Calculated properties

r2SCAN gives the Ge/Si(001) heterojunction with Sb on an interfacial Ge or Si site (1.69×10¹⁴ cm⁻²) a ΔE vs. main interface site (Ge site, Ge interior) of 0.16 eV.

r2SCAN gives interfacial phosphorus impurity on germanium lattice sites, NiGe(212) on Ge(001) (1.55×10¹⁴ cm⁻²) (remark: the contact is strongly strained; an idealized interface; this method failed its lab check) a ΔE vs. main interface site (Ge site, Ge interior) of 1.24 eV, a ΔE (substituting for Ge in Ge atomic layer 7, with respect to the main interfacial site) of 1.05 eV, an E(Ge site, 3rd atomic layer of Ge) − E(main interface site) of 0.53 eV, a substitutional impurity energy in the first atomic plane of germanium, referenced to the principal interfacial site of 0.16 eV, an energy for Ge-site substitution in the second NiGe atomic layer with respect to the main interfacial site of 0.00 eV and a solute energy measured from the principal interface site (substitutional for Ge, third NiGe atomic plane) of 0.21 eV.

HSE06 predicts that P in place of Si at the interface of SiO2 on 4H-SiC(0001) (1.74×10¹⁴ per cm²) (remark: energies inside the oxide are probably several eV too high; an idealized interface; this method failed its lab check) has an energy difference between the impurity substituting for Si in the 4H-SiC bulk region and the impurity at the main interface site (bulk minus interface) of 0.09 eV, a relative energy of the substitutional impurity on the Si site in the third atomic layer of 4H-SiC, referenced to the main interface site of 0.00 eV and an energy for Si-site substitution in the SiO2 interior with respect to the main interfacial site of 2.62 eV.

HSE06 predicts that N in place of Si at the interface of SiO2 on Si(001), rough model (1.69×10¹⁴ per cm²) (remark: another sort of site lies lower; energies inside the oxide are probably several eV too high; a lone dopant may differ; an idealized interface; this method failed its lab check) has a ΔE vs. main interface site (Si site, Si interior) of 1.82 eV, a ΔE (substituting for Si in Si atomic layer 2, relative to the main interface site) of 0.00 eV and an energy for Si-site substitution in the SiO2 interior with respect to the main interfacial site of 13.42 eV.